compound  space group  case  method  vacuum work function [eV]
MgAl4  P-1  (010) surface, 4.7 Å film  DFT (PBEsol)  4.3